Q: What does r²SCAN give for Li3Nb7O19 (P63/m) (remark: elastically unstable)?
A: The stiffness matrix element C11 is 206 GPa, the stiffness matrix element C12 is 277 GPa, the stiffness matrix element C13 is 88.7 GPa, the stiffness matrix element C33 is 339 GPa and the stiffness matrix element C44 is 70.0 GPa.

Q: What does r²SCAN give for ScY₃S₆ (P2₁/m, no. 11)?
A: The stiffness matrix element C44 is 35.1 GPa, the stiffness matrix element C55 is 42.3 GPa, the stiffness matrix element C66 is 32.3 GPa, the stiffness matrix element C15 is -0.3 GPa, the stiffness matrix element C25 is -0.8 GPa and the stiffness matrix element C35 is -6.4 GPa.